Calculated properties

Q: What does WC give for NaLaGe2O6 (I-42m, tetragonal)?
A: The electron effective mass is 0.35 electron masses.

Task: estimate the SevenNet-l3i5 (machine-learned potential) result for Zn3TeO6 (R3, rhombohedral).
Answer: bulk modulus 140 GPa

Experimentally, Mg2Ge (Fm-3m) has a smallest direct gap of 1.64 eV (antifluorite, E0 transition at k = 0, tentative assignment, electroreflectance).
Q: What does GGA-PBE give for cubic Mg2Ge (remark: doubtful: the gap is so narrow that the bands may be crossed or inverted)?
A: The calculated smallest direct gap is 1.130 eV.

Q: What does LAK give for HfNb3O8 (C222, orthorhombic) (using the HfTi3O8 cell parameters)?
A: The density of states within about 0.4 eV of the Fermi level is 0.650 states/eV per atom.